Calculated properties

bare tetragonal SrTiO3(001), SrO-ended, ordered monolayer of the amine C12H27N (R-NH2 → RNH2*, R = dodecyl) | BEEF-vdW on rev-vdW-DF2 geometries (remark: this kind of calculation missed its lab check) | grafting density σ with the lower energy per molecule (tested at 3.3 and 4.95) 4.95 molecules/nm²
bare Pd(111) surface, ordered monolayer of the carboxylic acid C9H18O2 (R-COOH → RCOO* + ½ H2, R = octyl) | BEEF-vdW on rev-vdW-DF2 geometries (remark: this kind of calculation missed its lab check; r2SCAN+rVV10's magnetism here may be an artefact) | surface density that minimises the energy per adsorbed molecule (3.81, 4.36 and 5.09 compared) 3.81 molecules/nm²
bare Al(111) surface, ordered monolayer of the thiol C12H10S (R-SH → RS* + ½ H2, R = biphenyl-4-yl) | r²SCAN+rVV10 on rev-vdW-DF2 geometries (remark: this kind of calculation missed its lab check) | surface density that minimises the energy per adsorbed molecule (3.63, 4.15 and 4.84 compared) 3.63 molecules/nm²
unmodified ZrO2(001) in the monoclinic phase, ordered monolayer of the sulfonic acid C8H18O3S (R-SO3H → RSO3* + H*, R = octyl, H* on a surface anion) | r²SCAN+rVV10 on rev-vdW-DF2 geometries (remark: this kind of calculation missed its lab check; at one density or more, includes a rearrangement of the surface) | grafting density σ with the lower energy per molecule (tested at 2.48 and 3.73) 2.48 molecules/nm²
hydroxylated rutile SnO2(110), with 4.7 terminal OH and 4.7 bridging OH per nm², ordered monolayer of the silanetriol C4H12O3Si (O-H* + R-Si(OH)3 → O-Si(OH)2R* + H2O, R = butyl) | BEEF-vdW on rev-vdW-DF2 geometries (remark: this kind of calculation missed its lab check; sensitive to the slab's thickness; the silanes aren't cross-linked; at one density or more, includes a rearrangement of the surface) | grafting density σ with the lower energy per molecule (tested at 3.11 and 4.66) 3.11 molecules/nm²
bare RuAl(110) surface, ordered monolayer of the phosphonic acid C11H25O4P (R-PO(OH)2 → RPO3H* + ½ H2, R = 11-hydroxyundecyl) | r²SCAN+rVV10 on rev-vdW-DF2 geometries (remark: this kind of calculation missed its lab check; r2SCAN+rVV10's magnetism here may be an artefact) | grafting density σ with the lower energy per molecule (tested at 3.19 and 3.99) 3.19 molecules/nm²
hydroxylated α-Al2O3(1-102) with 4.1 terminal and 4.1 bridging OH per nm², ordered monolayer of the aminosilane C10H17NSi (O-H* + R-SiMe2(NMe2) → O-SiMe2R* + HNMe2, R = phenyl) | BEEF-vdW on rev-vdW-DF2 geometries (remark: this kind of calculation missed its lab check) | grafting density σ with the lower energy per molecule (tested at 2.05 and 2.74) 2.05 molecules/nm²
bare TiN(100), ordered monolayer of the carboxylic acid C12H24O3 (R-COOH → RCOO* + ½ H2, R = 11-hydroxyundecyl) | BEEF-vdW on rev-vdW-DF2 geometries (remark: this kind of calculation missed its lab check) | surface density that minimises the energy per adsorbed molecule (3.2, 3.74 and 4.48 compared) 4.48 molecules/nm²
Si(110), with one H on each top Si atom, ordered monolayer of the alkene C6H12 (Si-H* + R-CH=CH2 → Si-CH2CH2R*, R = butyl) | r²SCAN+rVV10 on rev-vdW-DF2 geometries (remark: this kind of calculation missed its lab check) | grafting density σ with the lower energy per molecule (tested at 3.19 and 4.79) 4.79 molecules/nm²
bare Ru(0001) surface, ordered monolayer of the phosphonic acid C18H39O3P (R-PO(OH)2 → RPO3* + H2, R = octadecyl) | optB88-vdW on rev-vdW-DF2 geometries (remark: this kind of calculation missed its lab check) | surface density that minimises the energy per adsorbed molecule (3.17, 3.97 and 4.54 compared) 4.54 molecules/nm²
bare GaN(10-10) surface, ordered monolayer of the phosphonic acid C11H23O3P (R-PO(OH)2 → RPO3H* + H*, R = undec-10-enyl, H* on a surface anion) | BEEF-vdW on rev-vdW-DF2 geometries (remark: this kind of calculation missed its lab check; at one density or more, protons moved, so the layer isn't quite the equation's product) | surface density that minimises the energy per adsorbed molecule (2.43, 3.04 and 4.06 compared) 3.04 molecules/nm²
bare MgO(100) surface, ordered monolayer of the phosphonic acid C6H7O3P (R-PO(OH)2 → RPO3H* + H*, R = phenyl, H* on a surface anion) | BEEF-vdW on rev-vdW-DF2 geometries (remark: this kind of calculation missed its lab check; at one density or more, protons moved, so the layer isn't quite the equation's product; at one density or more, the molecules pull a cation off the surface, and may etch it) | surface density that minimises the energy per adsorbed molecule (3.25, 3.79 and 4.55 compared) 3.79 molecules/nm²
bare Pt(111) surface, ordered monolayer of the sulfonic acid C10H5F17O3S (R-SO3H → RSO3* + ½ H2, R = 1H,1H,2H,2H-perfluorodecyl) | r²SCAN+rVV10 on rev-vdW-DF2 geometries (remark: this kind of calculation missed its lab check; at one density or more, includes a rearrangement of the surface) | surface density that minimises the energy per adsorbed molecule (2.5, 3 and 3.75 compared) 3.75 molecules/nm²
bare rutile TiO2(110), ordered monolayer of the thiol C12H23F3S (R-SH → RS* + H*, R = 12,12,12-trifluorododecyl, H* on a surface anion) | rev-vdW-DF2 (remark: this kind of calculation missed its lab check; sensitive to the slab's thickness; at one density or more, not every molecule is bonded to the surface; at one density or more, protons moved, so the layer isn't quite the equation's product) | surface density that minimises the energy per adsorbed molecule (2.61, 3.49 and 3.92 compared) 2.61 molecules/nm²